{"formula": "rhombohedral Mo7Ta", "sg": "#166", "case": "(10-10) slab, d_slab = 3.9 Å", "xc": "r2SCAN", "surface energy per unit area [J m⁻²]": 3.13}
{"formula": "rhombohedral InTi2N", "sg": "#166", "case": "(11-20) slab, d_slab = 9.2 Å", "xc": "HSE06", "remark": "doubtful: it includes the strain energy of another functional's geometry", "surface energy per unit area [J m⁻²]": 1.72}
{"formula": "BaCaZnIn", "sg": "F-43m", "case": "(110) surface, 5.5 Å film", "xc": "BEEF-vdW", "remark": "doubtful: it includes the strain energy of another functional's geometry", "surface energy per unit area [J m⁻²]": 0.45}
{"formula": "hexagonal Nb4GeC2Sb", "sg": "#187", "case": "(11-20) slab, d_slab = 4.9 Å", "xc": "HSE06", "remark": "doubtful: it includes the strain energy of another functional's geometry", "surface energy per unit area [J m⁻²]": 2.14}
{"formula": "monoclinic InPdBa", "sg": "#12", "case": "(001) slab, d_slab = 22.8 Å", "xc": "r2SCAN", "surface energy per unit area [J m⁻²]": 0.45}
{"formula": "monoclinic ordered Cd0.2Zn0.8Te", "sg": "#8", "case": "(010) slab, d_slab = 8.7 Å", "xc": "HSE06", "surface energy per unit area [J m⁻²]": 0.25}
{"formula": "NbSn2", "sg": "I4/mmm", "case": "(001) surface, 4.6 Å film", "xc": "HSE06", "remark": "doubtful: it includes the strain energy of another functional's geometry", "surface energy per unit area [J m⁻²]": 1.13}
{"formula": "tetragonal Zn2Pd3Nb", "sg": "#123", "case": "(110) slab, d_slab = 4.0 Å", "xc": "PET-OMAD-S (machine-learned potential)", "surface energy per unit area [J m⁻²]": 1.79}
{"formula": "tetragonal TiZrGe", "sg": "#139", "case": "(001) slab, d_slab = 14.8 Å", "xc": "HSE06", "remark": "doubtful: it includes the strain energy of another functional's geometry", "surface energy per unit area [J m⁻²]": 1.73}
{"formula": "ε-FeSi-type NiSi", "case": "(001) slab, d_slab = 8.9 Å", "xc": "HSE06", "remark": "doubtful: it includes the strain energy of another functional's geometry", "surface energy per unit area [J m⁻²]": 0.93}
{"formula": "InPO4", "sg": "I-4", "case": "(100) surface, 7.8 Å film", "xc": "PBEsol", "surface energy per unit area [J m⁻²]": 0.33}
{"formula": "monoclinic Pt4La3Ge2", "sg": "#12", "case": "(010) slab, d_slab = 8.6 Å", "xc": "PET-OMat-S (machine-learned potential)", "surface energy per unit area [J m⁻²]": 1.00}
{"formula": "HfNbAg", "sg": "P4/nmm", "case": "(001) surface, 9.6 Å film", "xc": "PBEsol", "surface energy per unit area [J m⁻²]": 3.30}
{"formula": "InTaO4", "sg": "C2/m", "case": "(001) surface, 6.6 Å film", "xc": "SevenNet-l3i5 (machine-learned potential)", "surface energy per unit area [J m⁻²]": 1.02}
{"formula": "La2NiGa6", "sg": "Fm-3m", "case": "(311) surface, 10.6 Å film", "xc": "PBEsol", "remark": "doubtful: the cell, or its vacuum, may be too small for this result", "surface energy per unit area [J m⁻²]": 1.13}
{"formula": "orthorhombic Sn2Ni8Sb", "sg": "#71", "case": "(001) slab, d_slab = 16.4 Å", "xc": "r2SCAN+rVV10", "surface energy per unit area [J m⁻²]": 2.27}
{"formula": "monoclinic AuO", "sg": "#14", "case": "(110) slab, d_slab = 10.9 Å", "xc": "SevenNet-l3i5 (machine-learned potential)", "surface energy per unit area [J m⁻²]": 0.64}
{"formula": "hexagonal AuYSi", "sg": "#189", "case": "(10-10) slab, d_slab = 18.0 Å", "xc": "r2SCAN+rVV10+SOC", "remark": "doubtful: it includes the strain energy of another functional's geometry", "surface energy per unit area [J m⁻²]": 1.84}
{"formula": "Hf3CoGe2", "sg": "Pnma", "case": "(001) surface, 15.4 Å film", "xc": "HISS", "remark": "doubtful: it includes the strain energy of another functional's geometry", "surface energy per unit area [J m⁻²]": 2.05}
{"formula": "orthorhombic ordered Cd0.5Zn0.5O", "sg": "#33", "case": "(010) slab, d_slab = 3.4 Å", "xc": "HSE06", "surface energy per unit area [J m⁻²]": 0.78}
{"formula": "trigonal CuMgAs", "sg": "#156", "case": "(11-20) slab, d_slab = 8.2 Å", "xc": "r2SCAN", "surface energy per unit area [J m⁻²]": 0.85}
{"formula": "Ge2C", "sg": "I-4m2", "case": "(100) surface, 7.0 Å film", "xc": "MACE-MPA-0 (machine-learned potential)", "surface energy per unit area [J m⁻²]": 0.99}
{"formula": "tetragonal AlCoFe4", "sg": "#123", "case": "(101) slab, d_slab = 10.7 Å", "xc": "EAM (force field)", "surface energy per unit area [J m⁻²]": 1.71}
{"formula": "ScTiIr", "sg": "P-62m", "case": "(10-10) surface, 9.4 Å film", "xc": "HSE06", "remark": "doubtful: it includes the strain energy of another functional's geometry", "surface energy per unit area [J m⁻²]": 2.12}
{"formula": "AuSn5P4", "sg": "I4/mmm", "case": "(100) surface, 5.9 Å film", "xc": "r2SCAN", "remark": "doubtful: the cells may differ in a second way, such as a distortion that only some of them made, so their differences needn't come from the stated change", "surface energy per unit area [J m⁻²]": 0.66}
{"formula": "monoclinic AgRb2Cl7", "sg": "#12", "case": "(010) slab, d_slab = 6.9 Å", "xc": "HSE06", "surface energy per unit area [J m⁻²]": 0.09}
{"formula": "tetragonal CuNiV2", "sg": "#123", "case": "(110) slab, d_slab = 8.8 Å", "xc": "vdW-DF3-opt1", "remark": "doubtful: it includes the strain energy of another functional's geometry", "surface energy per unit area [J m⁻²]": 2.69}
{"formula": "KGeTe3", "sg": "P-1", "case": "(001) surface, 13.0 Å film", "xc": "PBEsol", "surface energy per unit area [J m⁻²]": 0.23}
{"formula": "orthorhombic HgCd2S2Se", "sg": "#44", "case": "(010) slab, d_slab = 6.3 Å", "xc": "HSEsol", "remark": "doubtful: it includes the strain energy of another functional's geometry", "surface energy per unit area [J m⁻²]": 0.38}
{"formula": "tetragonal In4AgRh5", "sg": "#123", "case": "(101) slab, d_slab = 6.2 Å", "xc": "MACE-MPA-0 (machine-learned potential)", "surface energy per unit area [J m⁻²]": 1.64}
{"formula": "orthorhombic IrMoTi3", "sg": "#63", "case": "(001) slab, d_slab = 8.8 Å", "xc": "PET-OMat-S (machine-learned potential)", "surface energy per unit area [J m⁻²]": 2.13}
{"formula": "monoclinic Cu2Pd2Ba3", "sg": "#12", "case": "(010) slab, d_slab = 8.7 Å", "xc": "PET-OMat-S (machine-learned potential)", "surface energy per unit area [J m⁻²]": 0.52}